DFT results

product complex of ReF6 + (CH3)2NNH2 → Re(CH3N(CH3)NH)F5 + HF (gas-phase protolysis), calculated as a doublet by PBE0-D3(BJ)//ωB97X-D3(BJ) (remark: not checked against measurements; strong spin-orbit coupling is left out) -> enthalpy relative to the separated reactants at 298 K -137.0 kJ mol⁻¹
the reactant complex of the gas-phase abstraction Ru(cod)(CO)3 + O → Ru(cyclo[CH2CH2CHCHCH2CHCHCH])(CO)3 + OH, triplet; cod: 1,5-cyclooctadiene by PW6B95-D3(BJ)//ωB97X-D3(BJ) (remark: not checked against measurements) -> enthalpy relative to the separated reactants at 298 K -130.2 kJ mol⁻¹
product adduct in the gas-phase ligand-exchange reaction of ReF6 with AlH(CH3)2 to give ReHF5 and Al(CH3)2F, calculated as a doublet by r2SCAN-D4//ωB97X-D3(BJ) (remark: not checked against measurements; strong spin-orbit coupling is left out) -> enthalpy relative to the separated reactants at 298 K -212.2 kJ mol⁻¹
product complex of the gas-phase abstraction Al(CH3CH(CH3)O)(CH3)2 + CF3 → Al(CH3CH(CH2)O)(CH3)2 + CHF3, calculated as a doublet by ωB97M-V//ωB97X-D3(BJ) (remark: not checked against measurements) -> enthalpy relative to the separated reactants at 298 K -41.8 kJ mol⁻¹